Computed values

r2SCAN run on CaCu2S2 [P-3m1], (10-12) surface, ending in S over Cu finished: offset of occupied surface levels above the VB edge = 0.16 eV, mean in-plane tensile surface stress = 0.3 N/m
r2SCAN run on monoclinic aluminum niobate(100) surface [#12], O-terminated, with Nb beneath finished: offset of occupied surface levels above the VB edge = 0.78 eV, mean in-plane tensile surface stress = -0.1 N/m